First-principles data

crystal  case  method  remark  ¹¹⁵In quadrupole coupling C_Q (eQV_zz/h) [MHz]
InGaZnO4 in the amorphous state  In atom (bonded to 6 O; 3.41 Å from the defect) at interstitial H (charge -1; as a hydroxyl; nearest metals Zn at 2.6 Å, Zn at 2.7 Å, In at 2.7 Å, Ga at 3.1 Å and Ga at 3.3 Å)  HSE06 on r2SCAN geometries  such values missed their lab check, which had only other elements; a learned potential made the glass; metals trap two of the electrons, and in HSE06 such forms are almost never as stable as charge +1; includes a lasting rearrangement of the glass  -146